DFT results

MgMoO<sub>4</sub> (magnesium molybdate) (I4<sub>1</sub>/amd, #141), electron transport
functional: HSE06 + spin-orbit coupling
S (600 K, doping 1e+18 cm⁻³): -675 μV/K
S (600 K, doping 1e+19 cm⁻³): -478 μV/K
S (600 K, doping 1e+20 cm⁻³): -287 μV/K
S (600 K, doping 1e+21 cm⁻³): -142 μV/K

Al<sub>3</sub>GaSb<sub>4</sub> (P-43m, #215)
functional: r2SCAN+rVV10 and r2SCAN
dominant Raman mode frequency: 207 1/cm
percentage of the total Raman spectral area in the strongest line: 32
Raman scattering efficiency S of the strongest mode: 2100 ×10⁻⁹ per cm per sr
Raman scattering efficiency dS/dΩ summed over all modes: 6600 ×10⁻⁹ per cm per sr
average high-frequency dielectric constant ε<sub>∞</sub>: 11.19